Q: What does HSE06 ΔSCF on r2SCAN+rVV10 geometries give for an O atom (in C4H12NO3Si; bonded to H and O; donating an H bond to O) of the adsorbed product of the step O-SiH2(NEt2)* + O3 → O-SiH(NEt2)(OOOH)* (earlier: SiH2(NEt2)2 binds at O-H and loses NEt2 as HNEt2) on SiO2(101) (α-cristobalite, single SiOH: 4.9 nm⁻²) (coverage 0.61 per nm²) (remark: its lab check passed, but had no case like this; the product may have lower forms; less sure, as electrons probably drifted into a level that the hole pulls down)?
A: The O 1s core ionization energy (relative to the vacuum level of the surface with no adsorbate, calibrated using one experimental peak) is 539.95 eV and the ΔBE(O 1s) vs. the substrate peak is 1.99 eV.

Q: What does r2SCAN ΔSCF on r2SCAN+rVV10 geometries give for an O atom (bonded to H and C; donating an H bond to O) of intact adsorbed acetic acid on hydroxyl-covered m-HfO2(-111) with terminal OH at 2.3/nm², bridging OH at 2.3/nm² and H2O at 2.3/nm² (coverage 0.76 per nm²) (remark: its lab check passed, but had no case like this; at best metastable, as a reacted form is lower)?
A: The O 1s core ionization energy (relative to the vacuum level of the surface with no adsorbate, calibrated using one experimental peak) is 538.08 eV, the ΔBE(O 1s) vs. the substrate peak is 3.34 eV, the initial-state contribution to the substrate-referenced oxygen 1s binding-energy shift is 1.98 eV and the final-state relaxation term in BE(O 1s) − BE(substrate O 1s) is 1.36 eV.